Simulation summary

Within HISS, V_O near the a-SiO2/a-InGaZnO4 interface, model 2 (d = 0.5 Å from interface 2 into a-SiO2, first shell 1 Si / 2 Zn) (remark: one site in one model; a metastable level in HSE06; includes a wider rearrangement of the stack; the same calculation in HSE06 missed its lab check) is found to have a (+1/0) charge transition level above the a-InGaZnO4 VBM of 2.92 eV.

Within TASK, an O vacancy with added NH near the interface of amorphous Al2O3 on amorphous InGaZnO4 (0.7 Å into the amorphous InGaZnO4 from interface 2) (remark: one site in one model; the glass itself may hold the carrier; the passivant doesn't stay bonded at the defect; includes a wider rearrangement of the stack; the same calculation in HSE06 missed its lab check) is found to have a (+2/0) charge transition level above the a-InGaZnO4 VBM of 0.28 eV.